Compound; Case; Functional; Remark; Core-level C 1s binding-energy shift (relative to C bonded to 3 H and Al in gaseous [AlMe2(OiPr)]2) [eV]; Initial-state part of the C 1s shift (relative to C bonded to 3 H and Al in gaseous [AlMe2(OiPr)]2) [eV]; Final-state (screening) part of the C 1s shift (relative to C bonded to 3 H and Al in gaseous [AlMe2(OiPr)]2) [eV]
low-cristobalite SiO2 (101) facet terminated by single silanols at 4.9/nm²; "C atom (in C9H23Al2O2; bonded to 3 H and Al; one of 3 alike) of the adsorbed product of the step O-SiMe3* + [AlMe2(OiPr)]2 → O-Al2Me3(OiPr)2* + SiMe4 (earlier: SiMe3(NMe2) binds at O-H and loses NMe2 as HNMe2), 0.61 nm⁻² coverage"; r²SCAN ΔSCF on r²SCAN+rVV10 geometries; "not checked against measurements; the product may have lower forms"; 0.02; 0.74; -0.72